In₂MgN₄Si (space group I-42m); RPA@r²SCAN; formation energy per atom: -0.6 eV per atom
Au₂Sr (space group Fd-3m), on the lattice of SrPd2; r2SCAN; DOS within ~0.2 eV of E_F: 0.576 states/eV per atom; ħω_p (directional average): 4.334 eV; ρ_0λ averaged over transport directions: 14.99 10⁻¹⁶ Ω m²